Computed values

compound, symmetry, system, functional, remark, E_surf [J m-2]
ferroelectric lithium tantalate, R3c, "(11-20) surface plane, film thickness 10.4 Å", r²SCAN+D3(BJ)-ATM, -, 1.58
Ta2V, Fmmm, "(001) surface plane, film thickness 19.9 Å", DFT (LDA), doubtful: it includes the strain energy of another functional's geometry, 2.73
Al5GaN6, P31m, "(10-10) surface plane, film thickness 4.7 Å", PBE+D3, doubtful: it includes the strain energy of another functional's geometry, 2.65
L11 PtCo, -, "(11-20) surface plane, film thickness 8.1 Å", DFT (PBEsol), doubtful: it includes the strain energy of another functional's geometry, 2.39
InGaAlP3, P3m1, "(11-20) surface plane, film thickness 4.0 Å", DFT (PBEsol), doubtful: it includes the strain energy of another functional's geometry, 0.69
Ta2NbN3, Imm2, "(010) surface plane, film thickness 9.0 Å", DFT (r2SCAN), doubtful: it includes the strain energy of another functional's geometry, 3.35
MnWO4, P2/c, "(001) surface, 5.0 Å film", MACE-MPA-0 (machine-learned potential), -, 0.85
Co3Fe, Pm-3m, "(111) surface plane, film thickness 6.0 Å", DFT (PBE), doubtful: it includes the strain energy of another functional's geometry, 2.14
GeSi5C2, R3m, "(11-20) surface plane, film thickness 8.2 Å", PBE+D3(BJ), doubtful: it includes the strain energy of another functional's geometry, 0.96
Ca2CuO2Cl2 (calcium copper oxychloride), I4/mmm, "(100) surface plane, film thickness 3.8 Å", DFT (r2SCAN), doubtful: it includes the strain energy of another functional's geometry, 0.68
MgCdSe2, R-3m, "(11-20) surface plane, film thickness 3.9 Å", DFT (PBEsol), -, 0.47
Sc2InN3, P-3m1, "(10-10) surface plane, film thickness 5.6 Å", DFT (PBE), doubtful: it includes the strain energy of another functional's geometry, 2.80
Ta2NbGe6, C222, "(001) surface plane, film thickness 6.8 Å", DFT (PBE), -, 1.81
CoAgCu2Al6, P3m1, "(11-20) surface plane, film thickness 8.3 Å", PET-OMat-S (machine-learned potential), -, 1.15
HfFeSi, Pnma, "(010) surface, 5.9 Å film", DFT (r2SCAN), doubtful: it includes the strain energy of another functional's geometry, 2.83
Sc3In2N5, C2/m, "(100) surface, 9.2 Å film", PET-MAD-S 1.6 (machine-learned potential), -, 2.66